Simulation summary

CuFe2HfC2O4F12 in C2/c / r²SCAN+rVV10 (remark: the magnetic order is undecided) / net magnetization: 0.18 μB/atom